At the r2SCAN meta-GGA level, F diffusion along the Σ3 (111)[1-10] symmetric tilt grain boundary in fcc Rh (remark: this method missed its lab check) shows a segregation energy from its most stable site in bulk Rh (negative if bound) of -0.16 eV.